We ran PBEsol+SOC on HfV3 (Fm-3m) (remark: doubtful: it includes the strain energy of another functional's geometry) and found that its ΔH_mix from the Im-3m end members V and Hf is 126.4 meV atom⁻¹.